{"formula": "hexagonal Li3AgTe", "sg": "P6_3/m, #176", "xc": "DFT (PBEsol)", "lowest optical phonon frequency at Γ (imaginary shown as negative) [cm-1]": -63.01}
{"formula": "chalcopyrite ZnSiP2", "xc": "M06-SX", "calculated minimum direct energy gap [eV]": 1.988, "measured": "smallest direct gap 2.98 eV (chalcopyrite, A transition, pseudodirect material)"}
{"formula": "WC-type NbN", "sg": "P-6m2, #187", "case": "at 2.5 GPa", "xc": "HSE06 hybrid DFT", "D(E) averaged from about 0.2 eV below to about 0.2 eV above EF [states/eV per atom]": 0.026}
{"formula": "orthorhombic ScAgGa", "sg": "Amm2, #38", "xc": "HSE06 hybrid DFT", "calculated bandgap [eV]": 0.00}